First-principles data

We ran PBEsol on a substitutional nickel impurity at the copper site in tetragonal Y-Cu-Al compound YCu4Al2 [I4/mmm, tetragonal] (1 in 16) and found that its substitution energy is -0.3 eV.

We ran r²SCAN+rVV10 on a substitutional antimony impurity at the mercury site (site 1 of 4) in monoclinic cadmium mercury zinc telluride (CdHg4Zn3Te8) [Cm, monoclinic] (1 in 12) (remark: doubtful: it includes the strain energy of another functional's geometry) and found that its substitution energy is 1.5 eV.

We ran BEEF-vdW on a substitutional gallium impurity at the vanadium site in tetragonal yttrium orthovanadate [I41/amd, tetragonal] (1 in 8) (remark: doubtful: it includes the strain energy of another functional's geometry) and found that its substitution energy is 7.2 eV.

We ran BEEF-vdW on a substitutional rhodium impurity at the nickel site in tetragonal rubidium nickel oxide (Rb3NiO2) [P42/mnm, tetragonal] (1 in 4) (remark: doubtful: it includes the strain energy of another functional's geometry) and found that its substitution energy is 0.4 eV.

When Ag substituting for Ni in BaNi2Al9 [P6/mmm] (1 in 4) is calculated with rev-vdW-DF2 (remark: doubtful: it includes the strain energy of another functional's geometry), the substitution energy is 2.6 eV.

When Nb substituting for Zr in PbZrO3 [Imma] (1 in 6) is calculated with GAM (remark: doubtful: it includes the strain energy of another functional's geometry), the substitution energy is 3.0 eV.

When Au substituting for Zn (3-fold site) in CdZnSiO4 [Cm] (1 in 4) is calculated with HSE06, the substitution energy is 4.8 eV.

We ran HSE06 on a substitutional cadmium impurity at the gold site in orthorhombic Au-Ag compound AuAg2 [Immm, orthorhombic] (1 in 9) (remark: doubtful) and found that its substitution energy is -0.1 eV.

We ran PET-OMAD-S (machine-learned potential) on a substitutional cadmium impurity at the copper site (site 1 of 2) in tetragonal Al2Cu2NiIrTi2 [P-4m2, tetragonal] (1 in 8) and found that its substitution energy is 1.2 eV.

We ran PET-OMAD-S (machine-learned potential) on a substitutional zirconium impurity at the titanium site in hexagonal Ti-Cu compound TiCu2 [P6/mmm, hexagonal] (1 in 9) and found that its substitution energy is 0.0 eV.

When Tl substituting for Pb in a sheet of PbZnSeTe (1 in 9) is calculated with PBEsol, the substitution energy is 0.6 eV.

We ran OFR2 on a substitutional lithium impurity at the titanium site in L12 Pd3Ti (1 in 8) and found that its substitution energy is 0.8 eV.

We ran MS-B86bl on a substitutional bismuth impurity at the hafnium site in monoclinic HfCl2Br2 [P2/c, monoclinic] (1 in 6) (remark: doubtful: it includes the strain energy of another functional's geometry) and found that its substitution energy is 5.6 eV.

We ran MACE-MPA-0 (machine-learned potential) on a substitutional tin impurity at the aluminum site (4-fold site) in orthorhombic Ba-Pt-Al compound BaPt2Al2 [Cmme, orthorhombic] (1 in 12) (remark: doubtful) and found that its substitution energy is 0.3 eV.

When a substitutional iridium impurity at the nickel site in tetragonal Fe-Pt-Ni compound FePt2Ni [P4/mmm, tetragonal] (1 in 8) is calculated with optB88-vdW (remark: doubtful: it includes the strain energy of another functional's geometry), the substitution energy is 0.5 eV.

We ran r2SCAN on a substitutional indium impurity at the hafnium site in trigonal hafnium zirconium tin selenide (HfZr2SnSe8) [P-3m1, trigonal] (1 in 4) (remark: doubtful: it includes the strain energy of another functional's geometry) and found that its substitution energy is 3.9 eV.

When a substitutional titanium impurity at the vanadium site in cubic hafnium vanadium fluoride (HfVF6) [Fm-3m, cubic] (1 in 4) is calculated with r2SCAN, the substitution energy is 0.0 eV.

When a substitutional gallium impurity at the cadmium site (site 3 of 3) in monoclinic cadmium mercury zinc sulfide (Cd3Hg4ZnS8) [Pm, monoclinic] (1 in 6) is calculated with r2SCAN, the substitution energy is 0.9 eV.

We ran r2SCAN on a substitutional arsenic impurity at the nitrogen site in rhombohedral hafnium indium nitride (Hf6InN) [R-3, rhombohedral] (1 in 4) (remark: doubtful) and found that its substitution energy is 3.8 eV.

When a substitutional magnesium impurity at the indium site in hexagonal titanium indium tin carbide (Ti4InSnC2) [P-6m2, hexagonal] (1 in 4) is calculated with PBEsol, the substitution energy is 0.7 eV.

When Lu substituting for Zr in AgFeZr2F11 [C2/m] (1 in 4) is calculated with mBEEF (remark: doubtful: it includes the strain energy of another functional's geometry), the substitution energy is -0.1 eV.

When a substitutional iridium impurity at the indium site in orthorhombic indium monosulfide (1 in 16) is calculated with PBEsol, the substitution energy is 1.0 eV.

When a substitutional tellurium impurity at the bismuth site in rhombohedral indium bismuth selenide (In3Bi3Se8) [R-3m, rhombohedral] (1 in 6) is calculated with BEEF-vdW (remark: doubtful: it includes the strain energy of another functional's geometry), the substitution energy is 1.5 eV.

When a substitutional palladium impurity at the silicon site in eulytine (bismuth orthosilicate) (1 in 6) is calculated with MACE-MPA-0 (machine-learned potential), the substitution energy is 9.7 eV.